Relaxed structures from a DFT study of AlMe2(OiPr) adsorbed on hydroxylated bixbyite In2O3(111), with 3.4 bridging OH per nm²

They can include metastable forms and reference structures, such as a clean host or a free molecule. Learned potentials proposed many of the starting structures, and made any amorphous part.

A slab (AlC5H25In48O79), relaxed in r2SCAN+rVV10 with the first 49 atoms held:
158
Lattice="14.3236 0 0 -7.1618 12.4046 0 0 0 35" pbc="T T F"
H 4.276 0.312 5.001
H 11.913 3.546 5
H 5.291 8.563 5
H 0.086 6.326 5.257
H -1.729 9.163 5.256
H 1.632 9.319 5.257
O 4.125 0.157 5.938
O 12.12 3.493 5.937
O 5.232 8.755 5.94
O -0.043 6.332 6.211
O 1.694 9.202 6.211
O -1.659 9.272 6.21
O 3.449 5.996 6.622
O -3.696 6.417 6.621
O 0.241 12.394 6.621
O 8.838 3.029 6.812
O 5.363 3.233 6.812
O 7.277 6.14 6.812
O 10.528 0.131 6.859
O 2.008 3.218 6.858
O 8.942 9.053 6.859
In -1.904 5.331 7.169
In 3.492 8.091 7.17
In -1.595 11.385 7.169
In 3.666 1.933 7.328
In 7.031 1.986 7.265
In 10.812 2.209 7.328
In 9.084 5.096 7.264
In 5.364 5.319 7.264
In 7 8.26 7.328
In -0.003 8.269 7.389
In 1.7 5.216 7.525
In -3.497 8.32 7.525
In 1.79 11.269 7.525
In 0.347 2.245 7.673
In -5.394 10.978 7.673
In 5.04 11.583 7.672
O 1.87 0.644 7.817
O 12.826 1.298 7.816
O 6.782 10.46 7.818
O -0.257 4.351 8.133
O 3.517 10.007 8.134
O -3.268 10.448 8.133
O 5.279 0.783 8.196
O 11.002 4.181 8.196
O 5.197 7.437 8.195
O -1.653 7.294 8.305
O 1.667 7.327 8.305
O -0.021 10.185 8.306
O 7.304 2.244 9.329
O 5.442 4.942 9.326
O 8.71 5.211 9.322
O 10.553 1.843 9.516
O 3.481 2.338 9.528
O 7.449 8.215 9.519
O 1.943 4.881 9.687
O -3.901 8.285 9.699
O 1.944 11.65 9.688
O 0.29 2.019 9.842
O 5.261 11.648 9.845
O -5.541 11.132 9.855
In 2.056 0.869 10.157
In 5.413 1.289 10.206
In 12.536 1.347 10.162
In 10.501 4.05 10.203
In 5.56 7.071 10.204
In 6.89 10.182 10.164
In 0 4.135 10.307
In -3.558 10.326 10.334
In 3.568 10.338 10.309
In 8.763 1.209 10.446
In 7.156 4.139 10.365
In 3.813 4.22 10.463
In 1.779 6.931 10.456
In 8.9 6.985 10.458
In -2.062 7.382 10.464
In 0.253 10.496 10.458
O -0.293 6.239 10.759
O 1.875 9.037 10.78
O -1.596 9.526 10.814
O -1.935 3.384 10.946
O 5.187 9.038 10.936
O -3.258 12.384 10.966
O 10.822 5.923 11.126
O 3.759 6.426 11.13
O 6.861 0.057 11.162
O 5.596 3.044 11.376
O 8.882 3.329 11.364
O 6.985 6.031 11.375
O 12.649 0.944 12.304
O 1.638 0.996 12.292
O 7.191 10.479 12.293
O 9.172 0.864 12.435
O 0.266 3.942 12.483
O 3.325 4.074 12.467
O 9.009 7.494 12.452
O 3.607 10.665 12.475
O -3.798 10.214 12.555
O 1.477 6.989 12.784
O -1.878 7.563 12.764
O 0.35 10.25 12.812
In -0.352 6.013 12.942
In 2.099 9.111 12.955
In -1.725 9.622 13.036
In -1.693 3.055 13.112
In 5.356 9.409 13.097
In -3.725 12.355 13.095
In 7.153 12.401 13.194
In 7.401 0.034 13.31
In 3.492 6.062 13.322
In 10.638 6.345 13.331
In 8.981 2.967 13.44
In 5.238 3.168 13.446
In 10.863 0.179 13.452
In 1.888 2.94 13.465
In 7.275 6.294 13.45
In 8.756 9.291 13.474
O -2.008 5.044 13.789
O 3.767 8.149 13.771
O 7.07 2.12 13.88
O 8.95 5.05 13.868
O 5.462 5.235 13.89
O -1.78 11.716 13.946
O 3.675 1.832 14.033
O 10.897 2.268 14.042
O 6.896 8.302 14.021
O -5.534 11.415 14.346
O 0.033 1.94 14.395
O 5.469 11.451 14.386
O 2.16 4.795 14.695
O -4.251 8.043 14.737
O 1.985 11.872 14.65
H 0.575 7.965 14.87
H -3.541 8.509 15.196
H -0.099 1.938 15.349
O -1.651 9.479 15.261
H 5.54 11.325 15.338
H -5.385 11.529 15.294
H 2.366 4.752 15.634
H -1.694 7.47 15.644
H 1.88 12.076 15.584
Al -1.81 11.252 15.709
C 0.304 8.195 15.906
C -1.199 8.365 16.045
H 0.827 9.106 16.206
H 3.136 0.074 16.367
H 7.192 0.567 16.386
H 0.663 7.364 16.517
H -4.25 10.705 16.537
C -3.54 11.534 16.64
C -0.312 12 16.762
H 0.558 11.343 16.853
C -1.623 8.549 17.492
H -2.703 8.689 17.564
H -3.332 11.612 17.713
H -0.666 12.185 17.782
H -1.128 9.419 17.932
H -1.353 7.671 18.081

A slab (AlC5H25In48O79), relaxed in r2SCAN+rVV10 with the first 49 atoms held:
158
Lattice="14.3236 0 0 -7.1618 12.4046 0 0 0 35" pbc="T T F"
H 4.276 0.312 5.001
H 11.913 3.546 5
H 5.291 8.563 5
H 0.086 6.326 5.257
H -1.729 9.163 5.256
H 1.632 9.319 5.257
O 4.125 0.157 5.938
O 12.12 3.493 5.937
O 5.232 8.755 5.94
O -0.043 6.332 6.211
O 1.694 9.202 6.211
O -1.659 9.272 6.21
O 3.449 5.996 6.622
O -3.696 6.417 6.621
O 0.241 12.394 6.621
O 8.838 3.029 6.812
O 5.363 3.233 6.812
O 7.277 6.14 6.812
O 10.528 0.131 6.859
O 2.008 3.218 6.858
O 8.942 9.053 6.859
In -1.904 5.331 7.169
In 3.492 8.091 7.17
In -1.595 11.385 7.169
In 3.666 1.933 7.328
In 7.031 1.986 7.265
In 10.812 2.209 7.328
In 9.084 5.096 7.264
In 5.364 5.319 7.264
In 7 8.26 7.328
In -0.003 8.269 7.389
In 1.7 5.216 7.525
In -3.497 8.32 7.525
In 1.79 11.269 7.525
In 0.347 2.245 7.673
In -5.394 10.978 7.673
In 5.04 11.583 7.672
O 1.87 0.644 7.817
O 12.826 1.298 7.816
O 6.782 10.46 7.818
O -0.257 4.351 8.133
O 3.517 10.007 8.134
O -3.268 10.448 8.133
O 5.279 0.783 8.196
O 11.002 4.181 8.196
O 5.197 7.437 8.195
O -1.653 7.294 8.305
O 1.667 7.327 8.305
O -0.021 10.185 8.306
O 7.304 2.246 9.328
O 5.443 4.942 9.326
O 8.711 5.212 9.322
O 10.553 1.843 9.514
O 3.481 2.338 9.527
O 7.449 8.216 9.519
O 1.943 4.88 9.686
O -3.9 8.287 9.699
O 1.944 11.648 9.689
O 0.29 2.018 9.841
O 5.259 11.647 9.846
O -5.54 11.13 9.856
In 2.055 0.868 10.154
In 5.412 1.29 10.206
In 12.535 1.346 10.16
In 10.501 4.052 10.203
In 5.561 7.071 10.204
In 6.89 10.182 10.165
In 0 4.133 10.304
In -3.553 10.325 10.338
In 3.566 10.337 10.311
In 8.763 1.209 10.443
In 7.156 4.14 10.365
In 3.814 4.219 10.463
In 1.78 6.929 10.454
In 8.901 6.987 10.458
In -2.06 7.387 10.465
In 0.251 10.495 10.46
O -0.293 6.238 10.755
O 1.872 9.036 10.783
O -1.594 9.526 10.825
O -1.935 3.383 10.943
O 5.186 9.038 10.938
O -3.26 12.384 10.964
O 10.824 5.927 11.126
O 3.76 6.425 11.128
O 6.861 0.058 11.159
O 5.596 3.045 11.375
O 8.883 3.33 11.363
O 6.986 6.032 11.375
O 12.647 0.942 12.302
O 1.635 0.996 12.29
O 7.19 10.478 12.293
O 9.172 0.864 12.432
O 0.266 3.938 12.478
O 3.326 4.072 12.467
O 9.007 7.495 12.452
O 3.601 10.661 12.481
O -3.791 10.211 12.56
O 1.48 6.983 12.777
O -1.869 7.565 12.769
O 0.351 10.254 12.819
In -0.35 6.007 12.934
In 2.095 9.102 12.958
In -1.695 3.051 13.108
In 5.356 9.407 13.099
In -1.716 9.616 13.064
In -3.732 12.354 13.089
In 7.151 12.4 13.194
In 7.4 0.037 13.304
In 3.494 6.059 13.32
In 10.64 6.347 13.329
In 8.982 2.969 13.438
In 5.237 3.167 13.445
In 10.86 0.177 13.452
In 1.887 2.939 13.464
In 7.276 6.295 13.45
In 8.761 9.293 13.476
O -2.009 5.039 13.777
O 3.768 8.144 13.772
O 7.07 2.12 13.876
O 8.951 5.051 13.868
O 5.463 5.233 13.889
O -1.791 11.718 13.931
O 3.674 1.83 14.031
O 10.896 2.266 14.043
O 6.899 8.303 14.025
O -5.535 11.417 14.344
O 0.032 1.94 14.393
O 5.466 11.452 14.386
O 2.155 4.797 14.69
O -4.228 8.051 14.718
O 1.981 11.889 14.664
H 0.623 7.896 14.932
H -3.511 8.475 15.207
H -0.102 1.939 15.347
O -1.586 9.518 15.344
H 5.535 11.328 15.339
H -5.383 11.532 15.291
H 2.34 4.764 15.633
H -1.599 6.785 15.592
H 1.043 9.5 15.611
H 1.879 12.147 15.585
Al -1.823 11.301 15.703
C 0.586 8.529 15.826
H 7.181 0.64 16.314
C -0.853 8.705 16.28
H 3.1 0.056 16.418
C -1.543 7.375 16.513
H -4.251 10.676 16.508
H 1.183 8.028 16.592
C -3.556 11.513 16.64
C -0.346 12.104 16.743
H -2.558 7.513 16.89
H 0.513 11.445 16.905
H -0.988 6.789 17.248
H -0.839 9.256 17.233
H -3.34 11.546 17.714
H -0.724 12.363 17.738

A slab (AlC5H25In48O79), relaxed in r2SCAN+rVV10 with the first 49 atoms held:
158
Lattice="14.3236 0 0 -7.1618 12.4046 0 0 0 35" pbc="T T F"
H 4.276 0.312 5.001
H 11.913 3.546 5
H 5.291 8.563 5
H 0.086 6.326 5.257
H -1.729 9.163 5.256
H 1.632 9.319 5.257
O 4.125 0.157 5.938
O 12.12 3.493 5.937
O 5.232 8.755 5.94
O -0.043 6.332 6.211
O 1.694 9.202 6.211
O -1.659 9.272 6.21
O 3.449 5.996 6.622
O -3.696 6.417 6.621
O 0.241 12.394 6.621
O 8.838 3.029 6.812
O 5.363 3.233 6.812
O 7.277 6.14 6.812
O 10.528 0.131 6.859
O 2.008 3.218 6.858
O 8.942 9.053 6.859
In -1.904 5.331 7.169
In 3.492 8.091 7.17
In -1.595 11.385 7.169
In 3.666 1.933 7.328
In 7.031 1.986 7.265
In 10.812 2.209 7.328
In 9.084 5.096 7.264
In 5.364 5.319 7.264
In 7 8.26 7.328
In -0.003 8.269 7.389
In 1.7 5.216 7.525
In -3.497 8.32 7.525
In 1.79 11.269 7.525
In 0.347 2.245 7.673
In -5.394 10.978 7.673
In 5.04 11.583 7.672
O 1.87 0.644 7.817
O 12.826 1.298 7.816
O 6.782 10.46 7.818
O -0.257 4.351 8.133
O 3.517 10.007 8.134
O -3.268 10.448 8.133
O 5.279 0.783 8.196
O 11.002 4.181 8.196
O 5.197 7.437 8.195
O -1.653 7.294 8.305
O 1.667 7.327 8.305
O -0.021 10.185 8.306
O 7.304 2.246 9.328
O 5.443 4.942 9.326
O 8.711 5.212 9.322
O 10.553 1.843 9.514
O 3.481 2.339 9.527
O 7.449 8.216 9.519
O 1.943 4.88 9.686
O -3.9 8.287 9.699
O 1.944 11.648 9.689
O 0.289 2.018 9.841
O 5.259 11.647 9.846
O -5.54 11.13 9.855
In 2.055 0.868 10.154
In 5.412 1.291 10.205
In 12.534 1.346 10.16
In 10.502 4.052 10.203
In 5.56 7.071 10.204
In 6.89 10.182 10.164
In 0 4.133 10.305
In -3.553 10.325 10.338
In 3.566 10.337 10.311
In 8.763 1.209 10.443
In 7.157 4.14 10.366
In 3.814 4.22 10.463
In 1.78 6.929 10.455
In 8.9 6.987 10.459
In -2.06 7.387 10.466
In 0.25 10.495 10.46
O -0.294 6.238 10.757
O 1.872 9.036 10.782
O -1.595 9.526 10.825
O -1.935 3.383 10.944
O 5.186 9.038 10.938
O -3.26 12.384 10.963
O 10.824 5.927 11.127
O 3.76 6.425 11.128
O 6.861 0.058 11.159
O 5.596 3.045 11.376
O 8.884 3.33 11.364
O 6.986 6.032 11.375
O 12.647 0.941 12.302
O 1.635 0.996 12.289
O 7.191 10.478 12.293
O 9.173 0.863 12.432
O 0.267 3.938 12.479
O 3.326 4.073 12.467
O 9.007 7.495 12.453
O 3.602 10.661 12.481
O -3.79 10.211 12.561
O 1.48 6.983 12.78
O -1.869 7.565 12.771
O 0.351 10.254 12.816
In -0.35 6.007 12.936
In 2.096 9.102 12.957
In -1.694 3.05 13.109
In 5.357 9.407 13.099
In -1.716 9.617 13.065
In -3.732 12.355 13.088
In 7.151 12.4 13.193
In 7.4 0.037 13.304
In 3.494 6.06 13.321
In 10.64 6.346 13.33
In 8.982 2.968 13.439
In 5.237 3.167 13.445
In 10.86 0.177 13.453
In 1.887 2.939 13.464
In 7.277 6.295 13.451
In 8.761 9.293 13.476
O -2.01 5.039 13.777
O 3.768 8.145 13.771
O 7.07 2.12 13.878
O 8.951 5.05 13.868
O 5.463 5.234 13.89
O -1.791 11.721 13.93
O 3.674 1.831 14.032
O 10.896 2.265 14.044
O 6.9 8.303 14.025
O -5.536 11.417 14.345
O 0.031 1.94 14.393
O 5.467 11.451 14.386
O 2.153 4.797 14.691
O -4.229 8.048 14.721
O 1.98 11.886 14.663
H 0.644 7.913 14.922
H -3.514 8.468 15.214
H -0.103 1.937 15.347
O -1.577 9.526 15.344
H 5.538 11.326 15.339
H -5.384 11.533 15.291
H 2.341 4.761 15.634
H -1.573 6.799 15.575
H 1.053 9.523 15.595
H 1.877 12.141 15.585
Al -1.821 11.308 15.702
C 0.604 8.549 15.814
H 7.184 0.65 16.305
C -0.835 8.715 16.273
H 3.104 0.062 16.414
C -1.514 7.379 16.501
H -4.249 10.682 16.509
H 1.207 8.057 16.58
C -3.554 11.519 16.642
C -0.346 12.119 16.741
H -2.527 7.508 16.885
H 0.511 11.461 16.914
H -0.951 6.79 17.227
H -0.822 9.262 17.227
H -3.341 11.554 17.716
H -0.73 12.387 17.732

A slab (AlC5H25In48O79), relaxed in r2SCAN+rVV10 with the first 49 atoms held:
158
Lattice="14.3236 0 0 -7.1618 12.4046 0 0 0 35" pbc="T T F"
H 4.276 0.312 5.001
H 11.913 3.546 5
H 5.291 8.563 5
H 0.086 6.326 5.257
H -1.729 9.163 5.256
H 1.632 9.319 5.257
O 4.125 0.157 5.938
O 12.12 3.493 5.937
O 5.232 8.755 5.94
O -0.043 6.332 6.211
O 1.694 9.202 6.211
O -1.659 9.272 6.21
O 3.449 5.996 6.622
O -3.696 6.417 6.621
O 0.241 12.394 6.621
O 8.838 3.029 6.812
O 5.363 3.233 6.812
O 7.277 6.14 6.812
O 10.528 0.131 6.859
O 2.008 3.218 6.858
O 8.942 9.053 6.859
In -1.904 5.331 7.169
In 3.492 8.091 7.17
In -1.595 11.385 7.169
In 3.666 1.933 7.328
In 7.031 1.986 7.265
In 10.812 2.209 7.328
In 9.084 5.096 7.264
In 5.364 5.319 7.264
In 7 8.26 7.328
In -0.003 8.269 7.389
In 1.7 5.216 7.525
In -3.497 8.32 7.525
In 1.79 11.269 7.525
In 0.347 2.245 7.673
In -5.394 10.978 7.673
In 5.04 11.583 7.672
O 1.87 0.644 7.817
O 12.826 1.298 7.816
O 6.782 10.46 7.818
O -0.257 4.351 8.133
O 3.517 10.007 8.134
O -3.268 10.448 8.133
O 5.279 0.783 8.196
O 11.002 4.181 8.196
O 5.197 7.437 8.195
O -1.653 7.294 8.305
O 1.667 7.327 8.305
O -0.021 10.185 8.306
O 7.317 2.244 9.325
O 5.458 4.949 9.327
O 8.726 5.234 9.336
O 10.552 1.843 9.523
O 3.487 2.343 9.522
O 7.448 8.212 9.535
O 1.95 4.879 9.683
O -3.91 8.28 9.705
O 1.956 11.65 9.685
O 0.288 2.022 9.84
O -5.561 11.14 9.855
O 5.27 11.642 9.85
In 2.061 0.877 10.162
In 5.419 1.28 10.207
In 12.535 1.347 10.163
In 10.5 4.059 10.207
In 5.567 7.069 10.202
In 6.897 10.177 10.184
In 0.005 4.134 10.306
In -3.582 10.332 10.323
In 3.568 10.34 10.299
In 7.17 4.135 10.354
In 1.788 6.924 10.447
In 8.762 1.199 10.465
In 3.825 4.216 10.457
In 8.897 7.009 10.515
In -2.05 7.399 10.458
In 0.264 10.493 10.453
O -0.287 6.241 10.756
O 1.888 9.026 10.764
O -1.605 9.543 10.766
O -1.938 3.393 10.949
O 5.188 9.038 10.941
O -3.261 12.38 10.951
O 6.88 0.052 11.136
O 3.769 6.424 11.123
O 10.81 5.952 11.152
O 5.608 3.045 11.369
O 8.889 3.325 11.372
O 6.999 6.031 11.382
O 12.657 0.928 12.298
O 1.655 1.001 12.281
O 7.193 10.412 12.356
O 9.136 0.843 12.468
O 0.281 3.942 12.474
O 3.337 4.074 12.458
O -3.859 10.181 12.508
O 3.584 10.676 12.466
O 8.942 7.511 12.561
O -1.823 7.609 12.747
O 1.501 6.979 12.793
O 0.367 10.202 12.801
In -0.328 6.019 12.941
In 2.102 9.088 12.942
In -1.76 9.674 12.955
In -1.675 3.042 13.11
In 5.328 9.462 13.073
In -3.657 12.352 13.115
In -7.148 12.394 13.177
In 3.502 6.053 13.312
In -3.644 6.326 13.322
In 0.17 12.403 13.333
In 8.978 2.925 13.445
In 5.242 3.161 13.443
In 10.844 0.172 13.47
In 1.901 2.928 13.452
In 7.307 6.214 13.452
In 8.842 9.323 13.63
O 3.795 8.149 13.743
O -1.98 5.043 13.771
O -1.775 11.602 13.786
O 7.058 2.117 13.886
O 8.996 5.016 13.877
O 5.475 5.234 13.889
O 3.688 1.846 14.035
O 10.91 2.256 14.037
O 6.808 8.254 14.143
O -5.452 11.526 14.308
O 0.027 1.943 14.379
O 5.466 11.447 14.37
O -3.874 8.065 14.648
O 2.181 4.789 14.683
O 1.937 11.887 14.689
H -0.109 1.931 15.333
H 5.504 11.234 15.312
H -5.517 11.441 15.266
H 2.35 4.763 15.629
H -4.03 7.891 15.58
H 1.887 11.994 15.643
Al 6.818 8.36 15.951
H 4.361 9.289 16.048
O 8.27 9.464 15.994
H -3.493 10.243 16.004
H 8.2 6.119 16.232
H 6.49 5.858 16.529
C 7.303 6.581 16.665
C 5.226 9.261 16.719
C -4.031 10.447 16.932
H -4.374 11.487 16.921
C -5.193 9.487 17.135
H 5.415 10.282 17.079
H -4.785 8.473 17.289
H 4.892 8.708 17.604
H 7.488 6.63 17.745
H -3.322 10.356 17.758
H 7.893 10.847 18.26
C 8.337 9.855 18.38
H 7.531 9.143 18.567
H -5.337 9.871 19.258
